DFT results

According to DFT (LDA), a 2D sheet of ordered Sb$_2$Te$_{1.5}$S$_{1.5}$ has an electron affinity (EA) of 4.61 eV.